DFT results

With derived from r2SCAN, and from the RPA on the lowest face (on RPBE's orbitals, with r2SCAN's relaxation), we obtain for ordered In0.5Al0.5F3 [Fm-3m] a Griffith fracture toughness K_Ic from the RPA surface energy of 0.5 MPa √m.

With derived from r2SCAN, and from the RPA on the lowest face (on RPBE's orbitals, with r2SCAN's relaxation), we obtain for CuScHf2N4 [Cmmm] a Griffith fracture toughness K_Ic from the RPA surface energy of 0.94 MPa √m.

Calculations on Ruddlesden-Popper Sr2ZrO4 [I4/mmm] with derived from r2SCAN, and from the RPA on the lowest face (on RPBE's orbitals, with r2SCAN's relaxation) yield a Griffith fracture toughness K_Ic from the RPA surface energy of 0.6 MPa √m.

With derived from r2SCAN, and from the RPA on the lowest face (on RPBE's orbitals, with r2SCAN's relaxation), we obtain for L21 Fe2VAl a Griffith fracture toughness K_Ic from the RPA surface energy of 1.57 MPa √m.